formula & symmetry & case & functional & remark & result \\
\hline
monoclinic ZrO2 & P21/c & Sn on Zr's site, net spin 1 μB at charge +1 and 0 μB at charge 0 & HSE06 + one-dimensional multiphonon theory & the host also self-traps holes; from an extrapolated curve; such values missed their lab check badly, and real capture can be far faster & direct multiphonon capture cross-section at 300 K (hole capture at charge 0) 9.1e-16 cm²; direct multiphonon capture cross-section at 150 K (hole capture at charge 0) 1.6e-16 cm²; direct multiphonon capture cross-section at 450 K (hole capture at charge 0) 2.2e-15 cm²; direct multiphonon capture coefficient at 300 K (hole capture at charge 0) 5.8e-09 cm³/s; activation energy of the capture cross-section near 300 K (hole capture at charge 0) 0.06 eV \\
amorphous Ga-Zn oxide (Ga:Zn = 1:2) & - & O atom (bonded to 4 Zn; 3.53 Å from the defect) at an O vacancy holding two H (charge 0; as two H on metals; the missing O was bonded to 1 Ga and 3 Zn; nearest metals Ga at 1.7 Å, Zn at 2.2 Å, Zn at 2.4 Å, Zn at 2.5 Å and Zn at 3.3 Å) & r2SCAN & not checked against measurements; a learned potential made the glass; includes a lasting rearrangement of the glass; with the core hole its sign may differ & initial-state O 1s binding-energy shift (relative to its element's mean in the defect-free film) -0.09 eV; initial-state O 1s binding-energy shift (relative to the same atom without the defect) -0.11 eV \\